Simulation summary

The H_{i}–Zr_{Al} center in AlN (charge 0, Cs symmetry, atom: the defect's H, with 2 Al, 1 Zr and 1 N as neighbours) was studied in DFT (r2SCAN), where its on-site force constant along the stiffest axis (all other atoms fixed) equals 12.6 eV/Å², its intermediate principal value of the onsite force-constant tensor Φ_ii (all other atoms clamped) equals 7.69 eV/Å², its on-site IFC (softest axis, other atoms fixed) equals 5.83 eV/Å² and its H − D isotopic difference in harmonic zero-point vibrational energy (ZPVE) equals 82 meV.